DFT results

| Formula | Space group | Case | Theory | Remark | E_f [eV atom⁻¹] | expt. |
|---|---|---|---|---|---|---|
| trigonal NbVC | P3m1, No. 156 | - | DFT-PBEsol | - | -0.49 | - |
| VSnS4 | C2/m | sheet, 1 layer | PW91 | doubtful: it includes the strain energy of another functional's geometry | -0.52 | - |
| monoclinic ordered Ga₀.₅Al₀.₅Sb | Cm, No. 8 | - | PET-OMAD-S (machine-learned potential) | - | -0.12 | - |
| orthorhombic ordered Ga₀.₅Al₀.₅P | Pmn2₁, No. 31 | - | DFT-PBEsol | - | -0.49 | - |
| monoclinic ordered Sn₀.₄Ge₀.₆Se₀.₂Te₀.₈ | Cm, No. 8 | - | PET-OMAD-S (machine-learned potential) | - | -0.19 | - |
| rhombohedral MoSn₂S₆ | R-3, No. 148 | - | MS2 | doubtful: it includes the strain energy of another functional's geometry | -0.45 | - |
| orthorhombic Ba₄BiP | Cmcm, No. 63 | - | DFT-PBE | - | -0.75 | - |
| trigonal ordered In₀.₂₅Ga₀.₂₅Al₀.₅N | P3m1, No. 156 | - | DFT-PBE | doubtful: it includes the strain energy of another functional's geometry | -0.73 | - |
| monoclinic Ge₃SiC | Cm, No. 8 | - | DFT-PBE | doubtful: it includes the strain energy of another functional's geometry | 0.34 | - |
| tetragonal strontium hafnium oxide | - | - | DFT-PBE | doubtful: it includes the strain energy of another functional's geometry | -3.39 | SrHfO3 (monoclinic): formation enthalpy = -1783.6 kJ/mol (298 K) |
| monoclinic TiTa₄VC₄ | C2/m, No. 12 | - | DFT-PBEsol | - | -0.69 | - |
| Sn4SeS3 | Pm-3m | - | DFT (LDA) | - | -0.44 | - |
| cubic LiSc₃ | Pm-3m, No. 221 | - | DFT-PBE | - | 0.23 | - |
| hexagonal SnGe₂Si₃C₆ | P-62m, No. 189 | - | r²SCAN+rVV10 | - | 0.66 | - |
| 4H-zinc(II) sulfide | P6₃mc, No. 186 | - | PET-OMat-S (machine-learned potential) | - | -0.82 | ZnS (zinc blende, F-43m): formation enthalpy = -203 kJ/mol (298 K) |
| GeSb2Se2Te2 | R3m | sheet, 1 layer | DFT-r2SCAN | doubtful: it includes the strain energy of another functional's geometry | -0.12 | - |